cadmium antimonide (CdSb) [Pbca], (010) slab, film thickness 12.4 Å by r2SCAN meta-GGA -> specific surface energy 0.4 J m-2
ordered In0.5Ga0.5P0.5Sb0.5 [R3m], (11-20) slab, film thickness 8.6 Å by GGA-PBE -> specific surface energy 0.2 J m-2
rock-salt titanium nitride, (001) slab, film thickness 10.6 Å by RPBE (remark: doubtful: it includes the strain energy of another functional's geometry) -> specific surface energy 1.1 J m-2
thallium bismuth telluride (TlBiTe2) [R-3m], (11-20) slab, film thickness 6.7 Å by GGA-PBE (remark: doubtful: it includes the strain energy of another functional's geometry) -> specific surface energy 0.4 J m-2
hexagonal lanthanum oxysulfide, (10-11) slab, film thickness 12.4 Å by GGA-PBEsol -> specific surface energy 0.6 J m-2
ordered Zr0.5Hf0.5N [P4/mmm], (110) slab, film thickness 11.3 Å by DFT-LDA (remark: doubtful: it includes the strain energy of another functional's geometry) -> specific surface energy 2.0 J m-2
wurtzite ZnS [P63mc], (10-10) surface, 13.1 Å film by PET-MAD-S 1.6+D3(BJ) (machine-learned potential) -> specific surface energy 0.7 J m-2
ordered Ta0.5Nb0.5P [Pc], (010) slab, film thickness 4.7 Å by optB88-vdW (remark: doubtful: it includes the strain energy of another functional's geometry) -> specific surface energy 2.2 J m-2
ordered Ga0.5Al0.5N [P3m1], (11-20) slab, film thickness 4.8 Å by GGA-PBE -> specific surface energy 2.0 J m-2
zinc-blende aluminum antimonide, (110) slab, film thickness 11.0 Å by MS2 (remark: doubtful: it includes the strain energy of another functional's geometry) -> specific surface energy 0.7 J m-2
AlB3P2As2 [R3m], (11-20) slab, film thickness 6.8 Å by PBE+D3(BJ) (remark: doubtful: it includes the strain energy of another functional's geometry) -> specific surface energy 1.4 J m-2
ordered NiGe0.5Si0.5 [Pmm2], (110) slab, film thickness 9.0 Å by GGA-PBEsol -> specific surface energy 1.0 J m-2